First-principles data

free-standing HfO2 slab (parent phase: non-polar orthorhombic Pbcn, orientation: (100), cation layers: 4), indexed on a 4.9 × 5.7 × 5.2 Å cell, bare; one-shot HSE06 on r2SCAN+rVV10 orbitals and geometries (remark: not checked against measurements; the k-mesh can miss a band edge); depth of the bulk conduction band minimum below the mean vacuum level of the two faces: 2.30 eV
a free-standing (100) film of 2 cation layers cut from polar orthorhombic (Pca21) ZrO2, polar axis c, with 2 H2O taken up on each face per 26 Å² cell; r2SCAN+rVV10 (remark: not checked against measurements; sensitive to the arrangement of H; the k-mesh can miss a band edge); depth of the bulk conduction band minimum below the mean vacuum level of the two faces: 1.76 eV
suspended 9-cation-layer-thick TiO2 membrane cut parallel to the (100) plane of anatase (I41/amd), bare; r2SCAN+rVV10 (remark: not checked against measurements; the k-mesh can miss a band edge); depth of the bulk conduction band minimum below the mean vacuum level of the two faces: 4.89 eV
free-standing (110) slab of polar orthorhombic (Pca21) Hf0.5Zr0.5O2 with 8 cation layers, polar axis c, Hf and Zr in alternate planes, with 3 × (O replaced by NH) on each face per 37 Å² cell; HSE06 on r2SCAN+rVV10 geometries (remark: not checked against measurements; sensitive to the arrangement of H; the k-mesh can miss a band edge); depth of the bulk conduction band minimum below the mean vacuum level of the two faces: 1.14 eV